crystal, symmetry, case, functional, softest optical mode frequency at q = 0 (negative if unstable) [cm^-1]
GaNi₂Co, "P4/mmm, #123", uniaxial strain ε = -2% along [001], MACE-MPA-0 (machine-learned potential), 151.1